Calculated properties

## ordered Mg0.5Hg0.5S (No. 26)
GGA-PBEsol results
me*: 0.16 m_0

## Fr2ThI6 (P-3m1)
GGA-PBEsol results
remark: doubtful
me*: 1.64 m_0

## RbK3Sn2I12 (P1)
PBEsol+D3(BJ) results
me*: 0.56 m_0

## MnMg2Se3 (No. 44)
DFT-LDA results
remark: not the ground state; doubtful
me*: 2.14 m_0

## Cu4SiGeSe6 (Cm)
vdW-DF-cx results
remark: doubtful: the gap is so narrow that the bands may be inverted
me*: 0.07 m_0

## ordered LiBr0.5I0.5 (No. 8)
r2SCAN meta-GGA results
me*: 0.39 m_0

## Cd6SSe4Te (C2)
DFT-LDA results
remark: doubtful: the gap is so narrow that the bands may be inverted
me*: 0.03 m_0

## Sr6Te5Se (C2/m)
BEEF-vdW results
remark: doubtful
me*: 0.38 m_0

## ZrHf3Ba6O14 (No. 38)
GGA-PBEsol results
me*: 0.51 m_0

## K3Au3As2 (R-3m)
LAK results
remark: doubtful
me*: 0.38 m_0

## SnZrS4 (No. 15)
r2SCAN+D3(BJ) results
me*: 0.65 m_0

## SrCaHgP2 (Cmc21)
r2SCAN+D4 results
me*: 0.18 m_0

## In2AlGa3N6 (Pm)
r2SCAN meta-GGA results
me*: 0.15 m_0

## Li2RbAsCl6 (No. 148)
GGA-PBEsol results
me*: 1.04 m_0

## Al2GeO5 (No. 63)
GGA-PBEsol results
me*: 0.43 m_0

## AgLaSeTe (No. 166)
DFT-LDA results
me*: 0.42 m_0

## NiRb2Br5 (No. 107)
r2SCAN+rVV10 results
me*: 2.19 m_0

## InMgCsAs2 (No. 12)
MS0 results
me*: 0.17 m_0

## BiCd2SbO6 (No. 146)
revTPSS results
me*: 0.76 m_0

## K3H2F (No. 71)
r2SCAN meta-GGA results
me*: 0.69 m_0

## ZrS2I2 (No. 12)
r2SCAN+D3(BJ) results
me*: 1.57 m_0

## Zn3P2O8 (P-1)
r2SCAN meta-GGA results
me*: 0.43 m_0

## Sn2Ca2Ba2As3P (No. 8)
r2SCAN meta-GGA results
remark: doubtful
me*: 0.59 m_0

## Ca6HfO8 (Fm-3m)
GGA-PBEsol results
me*: 0.68 m_0

## Y2Se3 (R-3c)
GGA-PBEsol results
me*: 0.82 m_0

## PbMg7S4Se2Te2 (No. 107)
GGA-PBEsol results
me*: 0.37 m_0

## Mg2Ge2SbAs3 (No. 5)
r2SCAN meta-GGA results
me*: 0.10 m_0

## La2Sb4O8BrCl (No. 139)
r2SCAN meta-GGA results
me*: 0.29 m_0

## TaAlTiNaO6 (No. 146)
N12 results
remark: doubtful
me*: 2.44 m_0

## LaH2Cl (No. 166), nanosheet, thickness 1 layer
rVV10 results
me*: 1.99 m_0

## HgPF6Br (No. 1)
HSE06+D3 results
me*: 0.46 m_0

## RaCa2Sb2 (P-3m1)
GGA-PBEsol results
me*: 0.50 m_0